DFT results

formula; space group; functional; remark; formation energy referenced to the P4/mbm phases of VTa2Si2 and HfTa2Si2 [meV per atom]
HfVTa4Si4; P4/m; DFT-LDA; doubtful: it includes the strain energy of another functional's geometry; 22.51